{"formula": "a free-standing (001) film of 6 cation layers cut from β (C2/m) Ga2O3", "case": "indexed on a 12.2 × 3.0 × 5.8 Å cell, 2×1 cell, with 1 × (O added as a peroxide) on each face per 37 Å² cell", "xc": "one-shot HSE06 on r2SCAN+rVV10 orbitals and geometries", "remark": "not checked against measurements; the k-mesh can miss a band edge", "electron affinity (from the bulk band edge, mean of both faces) [eV]": 4.63}
{"formula": "zirconium(III) nitride", "sg": "Fm-3m", "case": "freestanding NW (wire axis ∥ [111], D = 0.44 nm), 10-atom Zr5N5 repeat unit", "xc": "r²SCAN", "remark": "this method missed its lab check on elements' work functions; magnetic here, unlike the bulk, perhaps spuriously; counted from a Fermi level inside its gap", "work function [eV]": 2.93}
{"formula": "(0001) face of beta-Si3N4 carrying 6.0 NH2 sites and 6.0 NH sites per nm²", "case": "band of the umbrella of CH3 bonded to N (6 modes per cell) at the reacting site after the step N-H* + Hf(NMe2)4 → N-Hf(NMe2)3* + HNMe2, computational cell 1.5 nm² in area", "xc": "GGA-PBEsol", "remark": "not checked against measurements; the product may have lower forms", "infrared intensity (per cell, field normal to the surface) [km/mol]": 0.8}
{"formula": "vanadium(III) nitride", "sg": "P-6m2", "case": "cobalt diffusion by exchange with a vacancy, V-site substitutional–vacancy pair, vacancy also on the V site", "xc": "optB86b-vdW on r2SCAN geometries", "remark": "the same calculation in r2SCAN missed its lab check", "activation energy of diffusion at a fixed vacancy concentration [eV]": 2.02}